Calculations on trigonal CdPb₂Se₄Sn in P3m1, trigonal (with the lattice vectors of Pb₂CdZnSe₄) with HSE06 yield a computed band-gap energy of 0.99 eV.